{"compound": "Cs3RbCr2O8", "space_group": "No. 164", "method": "HSE", "theoretical smallest direct gap [eV]": 4.61, "theoretical E_g (with SOC) [eV]": 4.56}